With rSCAN, we obtain for Lu₂TaNbO₈ (P2) (remark: doubtful: it includes the strain energy of another functional's geometry) a formation energy of -3.50 eV atom⁻¹.

With r2SCAN+D3(BJ), we obtain for TiSSe (P3m1) a formation energy of -1.45 eV atom⁻¹.

Calculations on Sc2GaAl3N6 (C2/m) with PET-OMAD-S (machine-learned potential) yield a formation energy of -1.36 eV atom⁻¹.

Calculations on Al₅In₃P₂As₂Sb₄ (Cm) with PET-OMat-S+D3(BJ) (machine-learned potential) yield a formation energy of -0.16 eV atom⁻¹.

With PBE+D3(BJ), we obtain for a sheet of HfZrSe2Te2 (Pm) (1 layer) a formation energy of -0.97 eV atom⁻¹.

With SevenNet-l3i5 (machine-learned potential), we obtain for Pb₄Sn₂Sb₂O₁₃ (Imm2) a formation energy of -1.45 eV atom⁻¹.

With r2SCAN+rVV10, we obtain for α-SnO (P4/nmm) a formation energy of -1.45 eV atom⁻¹. Experimentally, SnO (P4/nmm) has a formation enthalpy of -285.8 kJ/mol, or -1.481 eV/atom (romarchite).

With LDA, we obtain for BaSrCd₂ (Fm3̄m) a formation energy of -0.31 eV atom⁻¹.

With PBEsol+D3, we obtain for cadmium germanium phosphide chalcopyrite a formation energy of -0.09 eV atom⁻¹. In experiments on it, the formation enthalpy is -97.2 kJ/mol.

Calculations on Mo₂SSe₃ (Pmn2₁) with r2SCAN+D3(BJ) yield a formation energy of -0.83 eV atom⁻¹.

Calculations on an atomically thin sheet of alpha-germanium monosulfide (1-layer-thick film) with rev-vdW-DF2 yield a formation energy of -0.25 eV atom⁻¹.

With LDA, we obtain for W2MoGe6 (C222) a formation energy of -0.03 eV atom⁻¹.